Cu2NpCl6 (space group P21/c); r²SCAN+U+rVV10; width of the fully spin-polarized energy window below the VBM: 0.19 eV; width of the fully spin-polarized energy window above the CBM: 0.55 eV
Cs$_2$Sr$_2$PuO$_6$ (space group C2/m); r²SCAN+U; width of the fully spin-polarized energy window below the VBM: 0.96 eV; width of the fully spin-polarized energy window above the CBM: 0.74 eV